Calculated properties

tetragonal Rb3CuBr5 (space group #97) by r2SCAN+U+rVV10 => calculated energy gap 0.6 eV
monoclinic Ta2Rh4Zn3 (space group #12) by r2SCAN => unscreened Drude plasma energy 3.81 eV, minimum Drude plasma frequency over polarization directions 2.79 eV, ħω of the lowest plasmon 14.77 eV, fraction of incident sunlight absorbed by an opaque specimen 44 %, VLT (10 nm film) 18 %, hyperbolic spectral bandwidth Δ(ħω) 0.00 eV
tetragonal BaMgAgSn2 (space group #119) by r2SCAN => absorptive part ε2 of the interband dielectric function averaged from 800 to 2500 nm 14
BaSr2Al2P4 (space group C2/m) by r2SCAN+rVV10 => band gap pressure coefficient -115 meV/GPa, calculated change in band gap per unit volumetric strain 3.84 eV, calculated volume deformation potential of the minimum direct band gap 3.37 eV, B 33.5 GPa
monoclinic FrAuCl4 (space group #15) by r2SCAN+rVV10 shifted to the HSE06 gap => refractive index n for 589 nm light polarised normal to (001) 1.83, refractive index along the b axis at 589 nm 2.02, refractive index at 589 nm for light polarized along a 2.15
rhombohedral La5Y3S8 (space group #166) by r2SCAN => colour parameter L* 73, CIELAB a* 14, color parameter b* 24, C*ab 28
tetragonal Ca2Rh4PtSb3 (space group #115) by r2SCAN => hyperbolic spectral bandwidth Δ(ħω) 0.00 eV, absorptive part ε2 of the interband dielectric function averaged from 800 to 2500 nm 31
orthorhombic SrMn3(AsO4)3 (space group #74) by r2SCAN+U => calculated energy gap 0.6 eV
orthorhombic VMn3Ir4 (space group #47) by r2SCAN => plasma energy 3.14 eV, square root of the mean-square Fermi velocity 3.13 ×10⁵ m/s, product of resistivity and mean free path 17.3 ×10⁻¹⁶ Ω m², lowest Drude plasma frequency 1.61 eV, maximum Drude plasma frequency 3.94 eV, resistivity × MFP along the best axis 11.6 ×10⁻¹⁶ Ω m²
CaEuAu2In4 (space group Amm2), 151Eu Mössbauer spectrum by r2SCAN => Eu Mössbauer isomer shift with respect to EuF3 -9.7 mm/s, Eu quadrupole coupling constant 12.85 mm/s, principal EFG component Vzz at the Eu site 10.2 ×10²¹ V/m², asymmetry parameter η of the Eu EFG tensor 0.65
tetragonal ScFe2P2 (space group #139) by r2SCAN => NN Fe–P separation 2.17 Å, NN Sc–P separation 2.88 Å
monoclinic CsRbCN2 (space group #8) by r2SCAN => cell volume per atom 23 Å3/atom
orthorhombic Sr2YMnO5 (space group #36) by r2SCAN+U => Bader volume averaged over Sr sites 16.6 Å3, Bader volume averaged over Y sites 12.4 Å3, Bader volume averaged over Mn sites 9.1 Å3, Bader volume averaged over O sites 14.9 Å3
rhombohedral Sc4Mg3Sn (space group #166) by r2SCAN => NN Sc–Mg separation 3.01 Å, NN Sc–Sn separation 3.07 Å
Mg5Ag4 (space group I4/mmm) by r2SCAN => 400–700 nm absorption cross section per volume of a sphere in water in the small-particle limit 12 μm²/μm³, 700–1350 nm absorption cross section per volume of a sphere in water in the small-particle limit 3.7 μm²/μm³
monoclinic CePuO5 (space group #15) by r2SCAN+U => E_hull 183 meV atom⁻¹, density 6.88 g/cm³